- Na6SnCl8 (space group Fm-3m, cubic): r2SCAN+rVV10 mean phonon frequency (Na) 154 cm-1, mean phonon frequency (Sn) 95 cm-1, mean phonon frequency (Cl) 136 cm-1
- epsilon-Ag2V4O11 (space group C2/m, monoclinic): r2SCAN meta-GGA mean longitudinal polar phonon 61 meV